Simulation summary

crystal, symmetry, method, remark, result
Al4AuBa2Si3, "P-4m2, no. 115", r2SCAN, -, interband ε2 (3 eV) 17; interband ε2 (5 eV) 6.5
PbZnBP2O9, P-1, HSE06, -, calculated least direct gap 2.63 eV; calculated band gap with spin-orbit coupling 2.62 eV
Zn3IrTi4, "P4/mmm, no. 123", r2SCAN, -, nearest neighbours (Ti–Ir) 2.69 Å; nearest neighbours (Ti–Zn) 2.69 Å
Ti3Hf2ScN6, "C2/m, no. 12", r2SCAN, -, resistivity times mean free path along worst axis 11.0 ×10⁻¹⁶ Ω m²
Prussian blue analogue CsMnCrC6N6, -, r2SCAN, -, mean electron effective mass 11.00 m_e
In2Pt9Sc, "P4/mmm, no. 123", r2SCAN, -, quadrupole coupling size (In) 13.2 MHz; highest NQR line (In) 2.20 MHz
GaInCaO4, "Cmcm, no. 63", r2SCAN + SOC, -, valence spin splitting 0.00 meV; valence spin splitting coefficient α 0.00 eV Å; conduction spin splitting 0.00 meV; conduction spin splitting coefficient α 0.00 eV Å
Eu2RaF8, "C2/m, no. 12", r2SCAN, -, formation energy -4.05 eV/atom
YAsO, "Imm2, no. 44", r2SCAN, -, absorption of a small sphere in water (400 to 700 nm) 15 μm²/μm³; absorption of a small sphere in water (700 to 1350 nm) 3.3 μm²/μm³
AgPd, "P-6m2, no. 187", r2SCAN, -, bulk modulus 142 GPa
BeHgTe2, "Cm, no. 8", r2SCAN+rVV10, -, nearest neighbours (Be–Te) 2.42 Å; nearest neighbours (Hg–Te) 2.80 Å
BiPd8Ca3, "R3m, no. 160", r2SCAN, -, width of hyperbolic range 0.00 eV; mean interband ε2 from 800 to 2500 nm 37
Fe4BaO7, "P6_3/m, no. 176", r2SCAN+U, -, "electrons per atom (filled shells, Ba 5p) 5.9; band centre from the valence band top (filled shells, Ba 5p) -11.58 eV; electrons per atom (filled shells, Fe 3d) 5.7; band centre from the valence band top (filled shells, Fe 3d) -5.53 eV; electrons per atom (filled shells, O 2p) 5.2; band centre from the valence band top (filled shells, O 2p) -2.95 eV"
V2CrRu, P4/mmm, r2SCAN, -, states at the Fermi level 0.52 per eV per atom
Ga5Mo, "P6_322, no. 182", r2SCAN, -, mean interband ε2 from 800 to 2500 nm 32
Sn6PdSr, "Amm2, no. 38", r2SCAN, -, elastic constant (C11) 82.9 GPa; elastic constant (C12) 32.8 GPa; elastic constant (C13) 35.7 GPa; elastic constant (C22) 72.5 GPa; elastic constant (C23) 33.1 GPa; elastic constant (C33) 52.6 GPa
Cu3Pt2, "C2/m, no. 12", r2SCAN, -, volume 13.2 Å³/atom
NiICl, "C2/m, no. 12", r2SCAN+U+rVV10, -, electron mass (along b) 1.6 m_e; electron mass (along c) 4.5 m_e
Mg4RhCu, I422, r2SCAN, -, unscreened plasma energy of free electrons 3.34 eV; least unscreened plasma energy over polarisations 2.79 eV; lowest plasmon 9.94 eV; plasmonic quality −ε1/ε2 at 633 nm 0.55; sunlight absorbed by an opaque piece 30 %; daylight through a 10 nm film 26 %
Pd6Ca2Ge, "C2/m, no. 12", r2SCAN, -, plasma frequency 3.58 eV; rms Fermi velocity 5.88 ×10⁵ m/s; resistivity times mean free path 23.4 ×10⁻¹⁶ Ω m²; lowest plasma frequency 3.24 eV; highest plasma frequency 4.16 eV; resistivity times mean free path along best axis 17.6 ×10⁻¹⁶ Ω m²
BiIn3La12, "P4/mmm, no. 123", r2SCAN, "metallic, and in good metals electrons carry most of the heat", bulk over shear modulus 1.66; longitudinal sound speed 3.05 km/s; transverse sound speed 1.77 km/s; mean sound speed 1.96 km/s; Debye temperature 182 K; minimum lattice thermal conductivity 0.36 W/(m K)
Ta7B4C4, Immm, r2SCAN, -, mean Bader basin volume (Ta) 11.5 Å³; mean Bader basin volume (B) 8.9 Å³; mean Bader basin volume (C) 11.4 Å³
InCdICl2, "P2_1/m, no. 11", HSE06, -, calculated band gap 2.83 eV
fcc Ru, -, r2SCAN, -, mean Bader basin volume (Ru) 13.6 Å³
Ba3CeCr2O9, C2, r2SCAN+U, -, mean Bader basin volume (Ba) 21.4 Å³; mean Bader basin volume (Ce) 14.6 Å³; mean Bader basin volume (Cr) 7.0 Å³; mean Bader basin volume (O) 12.5 Å³
Pt4Ca3As4, "Pmmm, no. 47", r2SCAN, -, states at Fermi level with spin-orbit coupling 0.48 per eV per atom
AmKAsS4, "P2_1/m, no. 11", r2SCAN+rVV10 shifted to the HSE06 gap, -, refractive index at long wavelengths 2.75; electronic permittivity 7.57; refractive index at 589 nm 1.92; birefringence at long wavelengths 0.567; birefringence at 589 nm 0.556; onset of direct absorption at 1 per μm 0.98 eV
C8H10Br2MnN4O2, "C2/c, no. 15", r2SCAN+rVV10, -, bulk modulus 17 GPa
MnHf3, "Immm, no. 71", r2SCAN, -, interband ε2 (0.5 eV) 27; interband ε2 (0.75 eV) 33; interband ε2 (1 eV) 32; interband ε2 (1.25 eV) 29; interband ε2 (1.5 eV) 23; interband ε2 (2 eV) 23
OsHCl6, "P-1, no. 2", r2SCAN+rVV10, -, mean electron effective mass 5.20 m_e
Sc2CoPd, P4/mmm, r2SCAN, -, "electrons per atom (filled shells, Sc 3d) 1.9; band centre from the Fermi level (filled shells, Sc 3d) -2.15 eV; electrons per atom (filled shells, Co 3d) 7.9; band centre from the Fermi level (filled shells, Co 3d) -2.09 eV; electrons per atom (filled shells, Pd 4d) 9.3; band centre from the Fermi level (filled shells, Pd 4d) -3.70 eV"
NiLa6Ge2S14, "P3, no. 143", r2SCAN, -, effective density of valence states at 300 K 1.8e+20 per cm³; distance to the next valence band of its spin 0.03 eV; distance to the valence top of the other spin 0.12 eV